Calculated properties

Compound & Space group & Case & Functional & Remark & Result \\
\hline
Mn2NbS6 & C2/m & nanosheet, 1 ML & LDA & - & DOS near E_F (about ±0.2 eV) 0.464 states/eV per atom; spin polarization P close to the Fermi level -65.93 %; highest spin moment of any atom 2.455 μ_B \\
SnHfMg2O6 & R3 & neutral Mg-site vacancy (site 2 of 2), supercell of 40 atoms & HSE06 & - & theoretical maximum gap around the Fermi energy 4.229 eV; theoretical gap between the highest occupied and lowest unoccupied levels 0.754 eV; net spin magnetic moment per cell 2 μ_B; highest spin moment of any atom 0.380 μ_B \\
(110)-oriented ZnMg5 surface & P4/mmm & film thickness 6.7 Å & r2SCAN & - & mean nearest-neighbor separation 2.928 Å; extent of the slab's atomic coordinates along the surface normal 4.603 Å; shortest interatomic distance 2.758 Å \\
(11-20)-oriented ZnNiBe6 surface & R-3m & film thickness 3.7 Å & PBEsol & - & surface energy per unit area 1.83 J/m² \\
(100)-oriented AlCuNb surface & I4mm & film thickness 4.3 Å & r2SCAN & - & mean nearest-neighbor separation 2.495 Å; extent of the slab's atomic coordinates along the surface normal 2.827 Å; shortest interatomic distance 2.465 Å \\
SnSi4C3Ge2 & Imm2 & nanosheet, 2 layers thick & LDA & doubtful & work function 4.39 eV \\
Rh2CsAs2 & I4/mmm & - & LDA & - & DOS near E_F (about ±0.2 eV) 0.326 states/eV per atom \\
Hf5MnSb2 & C2/c & - & PBEsol & - & DOS near E_F (about ±0.4 eV) 0.877 states/eV per atom; spin polarization P close to the Fermi level 7.59 %; highest spin moment of any atom 0.979 μ_B \\
Al4Cr & - & slab cut parallel to the (101) plane, ~12 Å slab cut parallel to {215} of the tetragonal parent structure, with Ga occupying the outermost Al sites & PBEsol & doubtful & net magnetization 0.22 μ_B/atom \\
IrHf6Sb2 & P31m & neutral Ir-on-Hf antisite defect (14-fold site), supercell of 27 atoms & PBEsol & - & DOS near E_F (about ±0.4 eV) 0.661 states/eV per atom \\
InNi4Ca2Sb3 & P-4m2 & neutral Ni-site vacancy (site 1 of 3), supercell of 30 atoms & r2SCAN & - & mean radial displacement of the defect's first coordination shell (positive outward) -0.018 Å; largest displacement of a host atom 0.070 Å \\
Ir5Ta3 & Cmmm & - & TASK & - & DOS near E_F (about ±0.4 eV) 0.589 states/eV per atom \\